Computed values

Task: estimate the DFT-r2SCAN result for CF-type calcium monoaluminate.
Answer: formation energy per atom -3.29 eV/atom
In the lab, CaAl2O4 (orthorhombic) shows a formation enthalpy of -2326 kJ/mol.

Q: What does SCAN give for ZrRu$_3$Al$_2$ (P$\bar{3}$m1)?
A: The formation energy per atom is -0.80 eV/atom.

Q: What does DFT-r2SCAN give for RuZn3H (Imma)?
A: The B$_0$ is 146 GPa.

Q: What does r2SCAN+rVV10 give for In$_9$Se$_8$ (P$\bar{6}$m2)?
A: The relative area of the most exposed facet family in the Wulff construction is 78 % and the elongation of the equilibrium crystal habit is 1.

Q: What does r2SCAN+rVV10 give for the (041) surface of HoErOsB6 (Pbam)?
A: The E$_{vac}$ − E$_F$ is 4.04 eV.

Q: What does r2SCAN+rVV10 give for CsScHf$_3$N$_5$ (C2/m)?
A: The B$_0$ is 49 GPa.

Q: What does DFT-r2SCAN give for the (11-26) surface of CuNbO3 (R3c) (remark: may be polar)?
A: The surface energy σ is 0.95 J m-2.

Q: What does r2SCANh give for Ag$_3$Mg$_2$SbO$_6$ (C2/m)?
A: The formation energy per atom is -1.62 eV/atom.

Q: What does DFT-r2SCAN give for Ba8Bi2O11 (Cm)?
A: The formation energy per atom is -2.43 eV/atom.

Q: What does DFT-r2SCAN give for ThOs$_2$P$_2$ (Pnma)?
A: The B$_0$ is 220 GPa.

Task: estimate the DFT-r2SCAN result for TiPt$_6$Zn (P4/mmm).
Answer: magnetization M 0.00 μB per atom

Q: What does r2SCAN+rVV10 give for the (11-20) surface of Ti9GeAs8 (P-6m2)?
A: The E$_{vac}$ − E$_F$ is 4.59 eV.